DFT results

Q: What does r²SCAN+rVV10 give for Sb2AsP [Pm]?
A: The N(E<sub>F</sub>) is 0.087 per eV per atom.

Task: estimate the r²SCAN result for Li<sub>2</sub>(OH)Cl [Pnma].
Answer: cell volume per atom 14.7 A^3/atom

Task: estimate the r²SCAN result for cerium cadmium vanadium oxide (CeCdV<sub>2</sub>O<sub>8</sub>) [I-4m2].
Answer: avg. Bader vol. (Ce) 14.9 Å3, avg. Bader vol. (Cd) 13.6 Å3, avg. Bader vol. (V) 7.5 Å3 and avg. Bader vol. (O) 14.8 Å3

Q: What does r²SCAN+rVV10 shifted to the HSE06 gap give for potassium lanthanum yttrium sulfide (K<sub>3</sub>La<sub>2</sub>YS<sub>6</sub>) [C2/m]?
A: The n(589 nm, E ⊥ ab) is 2.14, the refractive index n along [100] at λ = 589 nm is 2.28 and the index of refraction for b-polarized light (589 nm) is 2.28.